DFT results

Calculations on Np$_{3}$NiO$_{10}$ (space group P$\bar{1}$) with r2SCAN+U yield a largest sphere-integrated spin magnetisation of 1.66 μ_B.
With r2SCAN+U, we obtain for Na$_4$CoO$_3$ (space group Cc) a largest sphere-integrated spin magnetisation of 2.38 μ_B and a stabilization energy of the best altermagnetic state over the best competing magnetic state of -0.4 meV per magnetic atom.